1. YTiIr2Al (I-4m2): r2SCAN+SOC formation energy per atom -0.97 eV atom⁻¹
2. Hg6ZnCdTe8 (P1, triclinic): PET-MAD-S 1.6+D3(BJ) (machine-learned potential) Hill-averaged shear modulus GH 12.48 GPa, modulus of elasticity (Hill average) 34.10 GPa, maximum zone-centre phonon frequency ω_max of the modelled cell 171.8 cm-1, mixing energy relative to Hg3ZnTe4 and Hg3CdTe4 in the Pc structure 0.220 meV atom⁻¹, ν_VRH 0.366, isotropic aggregate VP 2.831 km/s
3. Cs2Li4AsSb (Pmm2, orthorhombic), neutral Vac_Sb, 32-atom cell, from the pure elements: r2SCAN+D3(BJ) (remark: doubtful: it includes the strain energy of another functional's geometry) E_form 4.20 eV
4. Mg2LaPt2 (P4/mmm, tetragonal), neutral Pt_La, 30-atom cell: DFT (r2SCAN) average outward relaxation of the first-neighbor shell around the defect -0.011 Å, maximum host-atom displacement 0.148 Å
5. RhCu5 (Pm): DFT (PBEsol) V/N 11.8 Å³ per atom
6. CaCu2GeSe4 (I-42m, tetragonal), (100) surface, 6.1 Å film: DFT (LDA) calculated bandgap 1.04 eV
7. D024 TiPd3 (P63/mmc, hexagonal), Au_Ti (site 2 of 2), 1 in 12: r2SCAN+rVV10 mean density of states in a window of roughly ±0.4 eV centred on EF 0.340 states/eV per atom
8. epsilon-TaN (P-62m, hexagonal): DFT (r2SCAN) mean density of states in a window of roughly ±0.4 eV centred on EF 0.089 states/eV per atom
9. ordered Cd0.25Zn0.75Te (P-4m2, tetragonal), neutral Vac_Zn (site 1 of 2), 32-atom cell: hybrid DFT (HSE06) (remark: doubtful: the run may have ended in a false, metastable or unconverged electronic or spin state) calculated widest band gap in the vicinity of the Fermi level 1.870 eV, calculated highest occupied to lowest unoccupied eigenvalue gap 0.000 eV
10. Mg4Ag2Cu (R-3m, rhombohedral), Ca_Mg (11-fold site), 1 in 16: DFT (r2SCAN) mean density of states in a window of roughly ±0.4 eV centred on EF 0.324 states/eV per atom
11. Zr5TaGe4 (P4/m): DFT (r2SCAN) mean density of states in a window of roughly ±0.4 eV centred on EF 0.597 states/eV per atom
12. Mo2VReTe8 (Imm2, orthorhombic): r2SCAN+rVV10 calculated widest band gap in the vicinity of the Fermi level 0.545 eV, calculated highest occupied to lowest unoccupied eigenvalue gap 0.545 eV